| Compound | Symmetry | Functional | Remark | Top optical phonon [cm-1] |
|---|---|---|---|---|
| Y3Fe2Au | P4/mmm | PET-OMat-S (machine-learned potential) | without LO-TO splitting | 191 |